BEEF-vdW predicts that Ti2Nb2CN3 (Amm2) has a density of states within about 0.2 eV of the Fermi level of 0.729 states/eV per atom.
rVV10 predicts that SrHfPd2Al (#119) has a density of states within about 0.2 eV of the Fermi level of 0.960 states/eV per atom.